Computed values

initially unpassivated molybdenum (100) surface with fluorine adsorbed to an areal density of 1.3 atoms/nm², removal of one surface atom as Mo(g), 0.79 nm² cell by rev-vdW-DF2//r2SCAN+rVV10 (remark: not checked against measurements; a rebuilt layer, which a real surface needn't reach; an upper bound; r2SCAN+rVV10's magnetism here may be an artefact) → removal energy at the easiest site found, with any ligands taken from the surface 7.10 eV
surface formed by adsorbing HBr on bare AlN(10-10) at an areal density of 4.3 nm⁻², removal of one surface atom as NH3(g), 0.93 nm² cell by r2SCAN+rVV10 (remark: not checked against measurements; an upper bound) → removal energy at the easiest site found, with any ligands taken from the surface 6.14 eV
initially bare bixbyite In2O3(111), after replacing 5.1 O per nm² by 2 Cl each, removal of one surface atom as InCl3(g), 1.78 nm² cell by rev-vdW-DF2//r2SCAN+rVV10 (remark: not checked against measurements; a rebuilt layer, which a real surface needn't reach; an upper bound) → removal energy at the easiest site found, with any ligands taken from the surface 0.89 eV
Cl/Si0.5Ge0.5(100)-(2×1) (one Cl per dimer atom) + 19.6 O(ads) per nm², removal of one surface atom as SiCl(g), 1.23 nm² cell by r2SCAN+rVV10 (remark: not checked against measurements; a rebuilt layer, which a real surface needn't reach; an upper bound; one random arrangement of the alloy) → removal energy at the easiest site found, with any ligands taken from the surface 13.13 eV
initially unpassivated iridium (111) surface with fluorine adsorbed to an areal density of 7.9 atoms/nm², removal of one surface atom as IrF4(g), 0.76 nm² cell by rev-vdW-DF2//r2SCAN+rVV10 (remark: not checked against measurements; an upper bound) → removal energy at the easiest site found, with any ligands taken from the surface 4.95 eV
β-Si3N4 (10-10) facet taken from the bare state to a loading of 4.5 adsorbed HF per nm², removal of one surface atom as NH3(g), 1.32 nm² cell by r2SCAN+rVV10 (remark: not checked against measurements; a rebuilt layer, which a real surface needn't reach; an upper bound) → removal energy at the easiest site found, with any ligands taken from the surface 6.95 eV
OH-terminated amorphous InGaZnO4 (restructured, HF uptake of 5.2 molecules nm⁻²), removal of one surface atom as H2O(g), 1.16 nm² cell by HSE06//r2SCAN+rVV10 (remark: not checked against measurements; a rebuilt layer, which a real surface needn't reach; an upper bound; one patch of a glass that a learned potential made) → removal energy at the easiest site found, with any ligands taken from the surface 0.84 eV
OH/4H-SiC(0001) (one adsorbate on each top Si) after OH → Cl substitution at 3.1 nm⁻², removal of one surface atom as SiCl(g), 0.98 nm² cell by RPBE//r2SCAN+rVV10 (remark: not checked against measurements; an upper bound; on the hexagonally stacked one of this polytype's two terraces; the starting surface has a lower form) → removal energy at the easiest site found, with any ligands taken from the surface 7.55 eV
initially bare GaN(10-10), after adsorbing 6.1 F per nm², removal of one surface atom as GaF3(g), 0.99 nm² cell by RPBE//r2SCAN+rVV10 (remark: not checked against measurements; a rebuilt layer, which a real surface needn't reach; an upper bound) → removal energy at the easiest site found, with any ligands taken from the surface 2.32 eV
initially unpassivated aluminum (100) surface with hydrogen adsorbed to an areal density of 18.9 atoms/nm², removal of one surface atom as Al(g), 1.27 nm² cell by r2SCAN+rVV10 (remark: not checked against measurements; an upper bound) → removal energy at the easiest site found, with any ligands taken from the surface 4.28 eV
H-adsorbed Si(100) (θ = 5.1 H/nm², clean starting surface: p(2×2), buckled dimers), removal of one surface atom as SiH2(g), 1.18 nm² cell by rev-vdW-DF2//r2SCAN+rVV10 (remark: not checked against measurements; an upper bound) → removal energy at the easiest site found, with any ligands taken from the surface 5.88 eV
Cl-adsorbed Ge(100) (θ = 4.7 Cl/nm², clean starting surface: p(2×2), buckled dimers), removal of one surface atom as GeCl2(g), 1.28 nm² cell by rev-vdW-DF2//r2SCAN+rVV10 (remark: not checked against measurements; an upper bound) → removal energy at the easiest site found, with any ligands taken from the surface 2.66 eV
initially unpassivated ruthenium (0001) surface with chlorine adsorbed to an areal density of 11.9 atoms/nm², removal of one surface atom as RuCl3(g), 0.76 nm² cell by rev-vdW-DF2//r2SCAN+rVV10 (remark: not checked against measurements; an upper bound) → removal energy at the easiest site found, with any ligands taken from the surface 4.31 eV
initially clean wurtzite ZnO(10-10) surface after adsorption of 8.9 HF molecules per nm², removal of one surface atom as ZnF2(g), 1.34 nm² cell by RPBE//r2SCAN+rVV10 (remark: not checked against measurements; a rebuilt layer, which a real surface needn't reach; an upper bound) → removal energy at the easiest site found, with any ligands taken from the surface 1.69 eV
rearranged form of hydroxylated hexagonal La2O3(0001), with OH, after replacing 7.5 OH per nm² by Cl, removal of one surface atom as LaCl3(g), 1.20 nm² cell by r2SCAN+rVV10 (remark: not checked against measurements; a rebuilt layer, which a real surface needn't reach; an upper bound) → removal energy at the easiest site found, with any ligands taken from the surface 5.68 eV
initially clean monoclinic HfO2(-111) with 1.5 HBr per nm² adsorbed, removal of one surface atom as H2O(g), 1.31 nm² cell by RPBE//r2SCAN+rVV10 (remark: not checked against measurements; an upper bound) → removal energy at the easiest site found, with any ligands taken from the surface 1.83 eV
RuAl(110) surface carrying 12.0 adsorbed chlorine atoms per nm², with no adsorbates beforehand, removal of one surface atom as Ru(g), 1.00 nm² cell by r2SCAN+rVV10 (remark: not checked against measurements; a rebuilt layer, which a real surface needn't reach; an upper bound; r2SCAN+rVV10's magnetism here may be an artefact) → removal energy at the easiest site found, with any ligands taken from the surface 6.40 eV
reconstructed, F-bearing fluorinated monoclinic ZrO2(-111) after substitution of F for O (1.5 O sites per nm², 2 F per site), removal of one surface atom as ZrF4(g), 1.33 nm² cell by r2SCAN+rVV10 (remark: not checked against measurements; a rebuilt layer, which a real surface needn't reach; an upper bound) → removal energy at the easiest site found, with any ligands taken from the surface 2.72 eV
initially unpassivated copper (111) surface with chlorine adsorbed to an areal density of 18.2 atoms/nm², removal of one surface atom as CuCl(g), 0.66 nm² cell by r2SCAN+rVV10 (remark: not checked against measurements; a rebuilt layer, which a real surface needn't reach; an upper bound; r2SCAN+rVV10's magnetism here may be an artefact) → removal energy at the easiest site found, with any ligands taken from the surface 2.69 eV
hydroxylated anatase TiO2(001), with 4.7 terminal OH per nm², after adsorbing 0.8 HCl per nm², removal of one surface atom as H2O(g), 1.28 nm² cell by r2SCAN+rVV10 (remark: not checked against measurements; a rebuilt layer, which a real surface needn't reach; an upper bound) → removal energy at the easiest site found, with any ligands taken from the surface 0.97 eV
initially bare cubic TaN(100), after adsorbing 1.3 Cl per nm², removal of one surface atom as TaCl(g), 0.77 nm² cell by RPBE//r2SCAN+rVV10 (remark: not checked against measurements; an upper bound; the starting surface has a lower form) → removal energy at the easiest site found, with any ligands taken from the surface 7.34 eV
β-Ga2O3(010) prehydroxylated to 5.8 terminal and 5.8 bridging OH per nm² and then modified by exchanging 11.6 OH per nm² for Cl, removal of one surface atom as GaCl3(g), 1.37 nm² cell by RPBE//r2SCAN+rVV10 (remark: not checked against measurements; a rebuilt layer, which a real surface needn't reach; an upper bound) → removal energy at the easiest site found, with any ligands taken from the surface 0.13 eV
surface obtained by adsorbing 14.4 HF per nm² on bare a-Al2O3, removal of one surface atom as H2O(g), 1.11 nm² cell by HSE06//r2SCAN+rVV10 (remark: not checked against measurements; a rebuilt layer, which a real surface needn't reach; an upper bound; one patch of a glass that a learned potential made; the slab may be too thin) → removal energy at the easiest site found, with any ligands taken from the surface 0.64 eV
fluorinated MgO(111) (13.1 bridging F/nm²) after O → 2 F exchange at 1.1 sites per nm², removal of one surface atom as MgF2(g), 0.92 nm² cell by r2SCAN+rVV10 (remark: not checked against measurements; a rebuilt layer, which a real surface needn't reach; an upper bound) → removal energy at the easiest site found, with any ligands taken from the surface 4.40 eV